Calculated properties

BiHgO2Cl (P2_1/m) was studied in r2SCAN+rVV10, where its energy of formation equals -1.05 eV per atom.
Within r2SCAN with HSE06 band edges, N_{O} in Ca3SbBO3 (P6_3/mmc) (growth conditions most conducive to defect formation) (remark: further charges may be stable) is found to have a formation energy with Fermi level in mid gap of 0.84 eV.